Computed values

According to r²SCAN, a Ga atom (neighbours O at 1.86, 1.92, 1.96 and 1.98 Å; nearest metal Zn at 2.71 Å; 1.91 Å from the defect) with the most spin in its sphere at an O vacancy (charge +1; the missing O was bonded to 1 In, 1 Ga and 2 Zn; nearest metals Zn at 1.6 Å, Ga at 1.9 Å, Zn at 2.3 Å, In at 3.0 Å and Ga at 3.2 Å) in amorphous InGaZnO4 (remark: a learned potential made the glass; the structure isn't a minimum in HSE06; this form is never the stable one in HSE06) has a net s spin on the atom (in its PAW sphere) of 0.059 electrons, a net p spin on the atom (in its PAW sphere) of 0.078 electrons and a net d spin on the atom (in its PAW sphere) of 0.014 electrons.